Computed values

Crystal & Symmetry & System & Theory & Remark & Result \\
\hline
Au-Al compound AuAl & P21/m & rearranged defect that replaces one Al with Cl, β = 92° & RPBE + defect scattering theory & not checked against measurements; less reliable, as a host atom has left its site & direction-averaged residual resistivity per atomic percent in the dilute limit 27.4 μΩ cm per at.% \\
titanium silicide TiSi2 & Cmcm & pair made of a Ti vacancy defect and C at an interstitial site & PBEsol + defect scattering theory & not checked against measurements; only metastable, as the same atoms are lower as a pair & direction-averaged residual resistivity per atomic percent in the dilute limit 57.5 μΩ cm per at.% \\
Cu-Al compound CuAl2 & I4/mcm & pair made of a Cu vacancy defect and C at an interstitial site & PBEsol + defect scattering theory & not checked against measurements & direction-averaged residual resistivity per atomic percent in the dilute limit 11.2 μΩ cm per at.% \\
Al-Hf compound Al3Hf & I4/mmm & pair made of a Hf vacancy defect and N at an interstitial site, TiAl3 prototype, Pearson symbol tI8 & PBEsol + defect scattering theory & not checked against measurements & direction-averaged residual resistivity per atomic percent in the dilute limit 35.5 μΩ cm per at.% \\
Al-V compound Al3V & I4/mmm & pair made of an Al vacancy defect and N at an interstitial site, Al(4d) vacancy, DO22 structure & r2SCAN + defect scattering theory & not checked against measurements; only the initial slope, as a whole at.% may add far less & direction-averaged residual resistivity per atomic percent in the dilute limit 139 μΩ cm per at.%; Δρ0,a/c in the dilute limit 152 μΩ cm per at.%; residual resistivity increase per at.% of defects along [001], dilute limit 114 μΩ cm per at.% \\
Hf-Al compound HfAl & Cmcm & pair made of a Hf vacancy defect and N at an interstitial site & r2SCAN + defect scattering theory & not checked against measurements; only metastable, as the same atoms are lower as a pair & direction-averaged residual resistivity per atomic percent in the dilute limit 49.7 μΩ cm per at.%; Δρ0,a/c in the dilute limit 21.5 μΩ cm per at.%; b-axis residual resistivity per atomic percent in the dilute limit 73.5 μΩ cm per at.%; residual resistivity increase per at.% of defects along [001], dilute limit 54.2 μΩ cm per at.% \\
Al-Ta compound Al3Ta & I4/mmm & pair made of an Al vacancy defect and N at an interstitial site, Al(4d) vacancy, DO22 structure & RPBE + defect scattering theory & not checked against measurements; only the initial slope, as a whole at.% may add far less; spin-orbit coupling would change it & direction-averaged residual resistivity per atomic percent in the dilute limit 196 μΩ cm per at.% \\
calcium silicide CaSi & Cmcm & pair made of a Ca vacancy defect and C at an interstitial site & RPBE + defect scattering theory & not checked against measurements; only metastable, as the same atoms are lower as a pair & direction-averaged residual resistivity per atomic percent in the dilute limit 58.4 μΩ cm per at.% \\
Al-Ti compound Al3Ti & I4/mmm & pair made of an Al vacancy defect and C at an interstitial site, V_Al on the 2b site, D0₂₂ type & PBEsol + defect scattering theory & not checked against measurements; another form has nearly the same energy & direction-averaged residual resistivity per atomic percent in the dilute limit 13.3 μΩ cm per at.% \\